DFT results

RPBE run on grain boundary diffusion of Cu along the Σ5 (310)[001] symmetric tilt grain boundary in fcc Ir (remark: the same calculation in r2SCAN missed its lab check) finished: Em of the substitutional Cu–Ir vacancy pair along [001] = 1.32 eV, Em of the substitutional Cu–Ir vacancy pair along [13̄0] = 1.32 eV, barrier to copper migration by an interstitial or interstitialcy mechanism along [001] = 1.57 eV, barrier to copper migration by an interstitial or interstitialcy mechanism along [13̄0] = 1.46 eV